DFT results

Q: What does DFT-r2SCAN give for ordered Mo0.75W0.25O3 (P1) ((001) plane strained biaxially by -3%) (remark: doubtful: two programs disagree under PBEsol)?
A: The shortest W–neighbor distance in the first coordination shell is 1.728 Å and the maximum distance from W to its first-shell neighbors is 2.358 Å.